Calculated properties

According to r2SCAN with half a core hole, an O atom (neighbours Ga at 1.82 Å (which has 4 O), Zn at 1.95 Å (4 O), In at 2.09 Å (3 O); 2.6 Å from the defect) at an O vacancy (charge 0; the missing O was bonded to 1 In and 3 Zn; nearest metals In at 1.4 Å, Zn at 1.7 Å, Zn at 2.1 Å, Zn at 2.4 Å and Ga at 3.7 Å) in amorphous InGaZnO4 (cooled at 270 K/ps) (remark: such values missed their lab check; a learned potential made the glass) has a shift in the O K-edge absorption threshold with respect to the same atom without the defect of -0.08 eV and a centre-of-gravity shift of the O K-edge absorption spectrum with respect to the same atom in the defect-free cell of -0.06 eV.